crystal & symmetry & case & functional & remark & change in relaxed cleavage energy per copper atom (energy of segregation from the crystal to the cleaved surface, negative means embrittlement) [eV] & relative change in relaxed cleavage energy compared with the pristine crystal [%] \\
\hline
Mo & Im-3m & cleavage through a sheet of Cu on Mo sites in the (100) plane, 2.52 Cu per nm² or 1 per 4 primitive cells of the plane, neutral cell, cut between atomic planes 1.58 Å apart & r2SCAN meta-GGA & this method missed its lab check; r2SCAN probably overstates the clean faces' magnetism & -1.94 & -11.5 \\